Simulation summary

Within a mean-field microkinetic model on optB88-vdW//rev-vdW-DF2 (worse than guessing on published processes), plasma-free ALD of Ru metal on Ru(101̄1) with bis(cyclopentadienyl)ruthenium(II) and H₂O (doses: 10 Pa for 2 s then 100 Pa for 10 s, with 5 s purges) (remark: this model missed its lab check; the model has no sink for the precursor's carbon, so any that stays limits growth; no sign that the precursor is stable) is found to have a highest temperature of the ALD window (scanned from 50 to 400 °C) of 400 °C. ABC-type thermal ALD of Pt on Pt(111) (A = PtF₆, B = HI, C = H₂) (doses: 10 Pa for 2 s then 100 Pa for 10 s then 100 Pa for 10 s, with 5 s purges) was studied in a mean-field microkinetic model on r2SCAN+rVV10//rev-vdW-DF2 (worse than guessing on published processes) (remark: this model missed its lab check; near this end, the outcome rests on a by-product's vapour pressure, which is very unsure), where its highest temperature of the ALD window (scanned from 50 to 400 °C) equals 225 °C. RhCp(CO)2 + O₂ thermal ALD of Rh on an Rh(211) substrate (doses: 10 Pa for 2 s then 100 Pa for 10 s, with 5 s purges) was studied in a mean-field microkinetic model on optB88-vdW//rev-vdW-DF2 (worse than guessing on published processes) (remark: this model missed its lab check; every site acts as a step edge in the model; the precursor already loosens a ligand as it lands; the model has no sink for the precursor's carbon, so any that stays limits growth; no sign that the precursor is stable; crowding rests on a rough rule; saturation is unsure, as dense layers rebuild the surface), where its highest temperature of the ALD window (scanned from 50 to 400 °C) equals 400 °C. Within a mean-field microkinetic model on optB88-vdW//rev-vdW-DF2 (worse than guessing on published processes), thermal atomic layer deposition of iridium on Ir(100) with iridium acetylacetonate (Ir(acac)3) followed by O₃ and then H₂ (doses: 10 Pa for 2 s then 100 Pa for 10 s then 100 Pa for 10 s, with 5 s purges, acac: acetylacetonate) (remark: this model missed its lab check; the model has no sink for the precursor's carbon, so any that stays limits growth; no sign that the precursor is stable; saturation is unsure, as dense layers rebuild the surface; near this end, the outcome rests on a by-product's vapour pressure, which is very unsure) is found to have a highest temperature of the ALD window (scanned from 50 to 400 °C) of 350 °C.